Computed values

Within vdW-DF3-opt2, In incorporated on the Au sublattice in A15 Ta3Au [Pm-3n] (1/8 substitution) (remark: doubtful: it includes the strain energy of another functional's geometry) is found to have a ΔE_sub of 0.7 eV. Within HSE, Zr incorporated on the Cd sublattice in chalcopyrite cadmium silicon arsenide (1/8 substitution) is found to have a ΔE_sub of 0.7 eV. Ga incorporated on the As sublattice in tetragonal BaTaRuAs2 (barium tantalum ruthenium arsenide) [I-4m2] (1/10 substitution) was studied in r²SCAN, where its ΔE_sub equals 1.4 eV. Within r²SCAN, Si substituting for Ga (next to 4 N) in Ga2NP [R3m] (1 in 16) is found to have a ΔE_sub of 0.2 eV. N substituting for C in Ni3InC [R-3m] (1 in 7) was studied in MS1 (remark: doubtful: it includes the strain energy of another functional's geometry), where its ΔE_sub equals -0.4 eV. Within GGA-PBEsol, Cl incorporated on the P sublattice in rhombohedral Y8GeP3Se4 [R-3m] (1/6 substitution) is found to have a ΔE_sub of 0.6 eV. I incorporated on the Se sublattice (site 2 of 3) in trigonal InGa3TeSe3 [P3m1] (1/12 substitution) was studied in rVV10 (remark: doubtful), where its ΔE_sub equals 0.5 eV. Within GGA-PBEsol, Nb substituting for Sc in ScTe [P63/mmc] (1 in 16) is found to have a ΔE_sub of 2.5 eV. Within PET-OMat-S (machine-learned potential), Zr substituting for Sc in Sc2NiAl8 [P4/mmm] (1 in 8) is found to have a ΔE_sub of -0.1 eV. Within HSE06+D3(BJ), Cl incorporated on the S sublattice (site 1 of 3) in trigonal HfSnS3Te [P3m1] (1/12 substitution) (remark: doubtful: it includes the strain energy of another functional's geometry) is found to have a ΔE_sub of 0.5 eV. In substituting for Si in Cu2FeSiS4 [Pmn21] (1 in 4) was studied in PET-OMat-S (machine-learned potential), where its ΔE_sub equals 0.3 eV. Within HSE, In incorporated on the Al sublattice (7-fold site) in rhombohedral Mg-La-Al compound Mg2La3Al7 [R-3m] (1/28 substitution) is found to have a ΔE_sub of 0.0 eV. Sb substituting for Ga in alpha-AgGaO2 [R-3m] (1 in 7) was studied in LAK (remark: doubtful: it includes the strain energy of another functional's geometry), where its ΔE_sub equals 3.0 eV. Within GGA-PBEsol, Ge incorporated on the Sn sublattice in cubic antiperovskite Ba3SnO (1/7 substitution) is found to have a ΔE_sub of 0.7 eV. Within SevenNet-l3i5 (machine-learned potential), P incorporated on the O sublattice (4-fold site) in perovskite lanthanum titanium trioxide [Pnma] (1/24 substitution) is found to have a ΔE_sub of 4.5 eV. Within r2SCAN+SOC, In incorporated on the Hg sublattice (site 3 of 5) in trigonal Hg5ZnTe6 (mercury zinc telluride) [P3m1] (1/15 substitution) (remark: doubtful) is found to have a ΔE_sub of 0.0 eV. Within HSE, Te substituting for I (3-fold site) in Zr6CI12 [R-3] (1 in 24) (remark: doubtful: it includes the strain energy of another functional's geometry) is found to have a ΔE_sub of 0.4 eV. Within optB86b-vdW, Zr substituting for Hf (6-fold site) in Hf10VSnSb4 [C2] (1 in 20) (remark: doubtful: it includes the strain energy of another functional's geometry) is found to have a ΔE_sub of -0.3 eV. C incorporated on the B sublattice (site 2 of 2) in monoclinic boron disulfide [P2_1/c] (1/8 substitution) was studied in mBEEF (remark: doubtful: it includes the strain energy of another functional's geometry), where its ΔE_sub equals 3.4 eV. Within GGA-PBEsol, Cd incorporated on the In sublattice in rhombohedral SrIn2P2 (strontium indium phosphide) [R-3m] (1/14 substitution) (remark: doubtful) is found to have a ΔE_sub of 0.4 eV. Within r2SCAN+rVV10, Sb incorporated on the vanadium sublattice (next to 1 S and 5 Se) in monoclinic Mo2V2S5Se3 [Pm] (1/4 substitution) is found to have a ΔE_sub of 4.8 eV. Within r²SCAN, Ru incorporated on the Si sublattice in CrB-type scandium monosilicide (1/14 substitution) is found to have a ΔE_sub of 1.2 eV. Mo incorporated on the Zr sublattice (16-fold site) in monoclinic Zr-Co-Ga compound Zr2CoGa [P2_1/m] (1/16 substitution) was studied in SevenNet-l3i5 (machine-learned potential), where its ΔE_sub equals 0.8 eV. Substitutional Ru in BC8 silicon (1/64 substitution) was studied in vdW-DF3-opt2 (remark: doubtful: it includes the strain energy of another functional's geometry), where its ΔE_sub equals 0.2 eV. Within GGA-PBEsol, K incorporated on the Sr sublattice in cubic SrAuP (strontium gold phosphide) [P2_13] (1/8 substitution) is found to have a ΔE_sub of 1.6 eV. Within TM, Sn incorporated on the In sublattice in monoclinic Y2ScInN4 (yttrium scandium indium nitride) [C2/m] (1/4 substitution) (remark: doubtful: it includes the strain energy of another functional's geometry) is found to have a ΔE_sub of 0.6 eV. Hf incorporated on the Sc sublattice in orthorhombic NaScP2S6 [Fdd2] (1/4 substitution) was studied in optPBE-vdW (remark: doubtful: it includes the strain energy of another functional's geometry), where its ΔE_sub equals 1.8 eV. Within r2SCAN+D3(BJ)-ATM, Mg incorporated on the Bi sublattice in trigonal Ca2Bi2Se5 (calcium bismuth selenide) [P-3m1] (1/8 substitution) is found to have a ΔE_sub of -0.9 eV. Cu incorporated on the Co sublattice in tetragonal Ir-Co-Al compound Ir4CoAl5 [P4/mmm] (1/4 substitution) was studied in GGA-PBEsol, where its ΔE_sub equals 0.9 eV. Zr incorporated on the Sn sublattice in LiNbO3-type zinc metastannate (1/8 substitution) was studied in SevenNet-l3i5 (machine-learned potential), where its ΔE_sub equals -4.9 eV. In incorporated on the Ga sublattice (site 1 of 4) in monoclinic La-Ag-Ga compound La2AgGa10 [C2/m] (1/40 substitution) was studied in SevenNet-l3i5 (machine-learned potential), where its ΔE_sub equals 0.2 eV. N incorporated on the O sublattice in tetragonal strontium lutetium oxide [I4_1/amd] (1/16 substitution) was studied in GGA-PBEsol, where its ΔE_sub equals 5.5 eV.